zircon-type HfSiO4, La_Hf–V_O complex, charge -2, spin 1/2, about Cs symmetry, nucleus: O with 1 Si at 1.60 Å, 1 Hf at 2.06 Å and 1 La at 2.62 Å, 4.63 Å from the atom with the most spin
functional: PBEsol on HSE06 geometries
isotropic ¹⁷O hyperfine coupling a: -6.93 MHz
axial ¹⁷O hyperfine coupling b (A∥ = a + 2b): -0.68 MHz
quadrupole coupling eQVzz/h of ¹⁷O: -3.23 MHz
net spin on the atom (in its Voronoi cell): 0.006 electrons

reaction Mo(PhMe)2* + O* → Mo(PhMe)* + cyclo[C(CH3)(O)CHCHCHCHCH]* on Mo(110) precovered with 9.1 O per nm², simulation cell of 1.75 nm² in the surface plane
functional: harmonic transition-state theory on optB88-vdW//rev-vdW-DF2
remark: the same calculation in rev-vdW-DF2 missed its lab check on clean surfaces' barriers; includes a transfer of charge that depends on the cell, and is probably overstated; the path may rise further; only an estimate, as no saddle converged; may be too fast, as any rise to the separated fragments isn't counted
log10 of the forward rate constant in s⁻¹ (200 °C, per site at unit coverages): -12.8
log10 of the forward rate constant in s⁻¹ (300 °C, per site at unit coverages): -8.5
log10 of the forward rate constant in s⁻¹ (400 °C, per site at unit coverages): -5.4

AlP:S (F-43m, N_S = 7.6×10²⁰ cm⁻³, 3.12% of P sites), non-SOC calculation, ordered array of neutral impurities, host at its undoped r2SCAN lattice constants
functional: LAK on r2SCAN geometries
remark: not checked against measurements
shift of the valence band edge on doping (aligned at the host's cores): -0.059 eV
spectral weight kept by the valence band edge: 98 %
share of the valence band edge on S: 0.8 %
shift of the conduction band edge on doping (aligned at the host's cores): -0.041 eV
spectral weight kept by the conduction band edge: 99 %
share of the conduction band edge on S: 2.3 %

amorphous gallium zinc oxide with an atomic Ga:Zn ratio of 1:2, O atom (bonded to 1 Ga and 2 Zn; 2.95 Å from the defect) at interstitial H (charge -1; as a hydroxyl; nearest metals Zn at 2.5 Å, Ga at 2.5 Å, Zn at 2.6 Å, Ga at 2.7 Å and Zn at 2.8 Å)
functional: r2SCAN
remark: such values missed their lab check; a learned potential made the glass; it may ionize in a larger cell; metals trap two of the electrons, and in HSE06 such forms are almost never as stable as charge +1; the sign means little, as η is near 1
quadrupole coupling C_Q of ¹⁷O: -3.86 MHz
field-gradient asymmetry η: 1